First-principles data

Within ωB97M-V/SMD//B3LYP-D4, the aqueous oxidation of the In-As bond of In(OH)2(H2O)-AsH2 (a cluster model of InAs) by H2O2 (3 further explicit waters, etchant at 1 mol/L, multistep oxidation) (remark: this method missed its lab check; probably too high, as this functional overestimates saddles with a long O-O bond; the metal has fewer neighbors than in many solids, so may react far more easily than its film; the metal may hold too few waters; ωB97M-V's barriers on metals are below measured ones) is found to have a continuum solvation part of the Gibbs energy barrier at 25 °C of -36.7 kJ/mol, a zero-point part of the Gibbs energy barrier at 25 °C of -12.6 kJ/mol, a thermal enthalpy part of the Gibbs energy barrier at 25 °C of 5.2 kJ/mol and an entropic (-TΔS) part of the Gibbs energy barrier at 25 °C of -10.6 kJ/mol.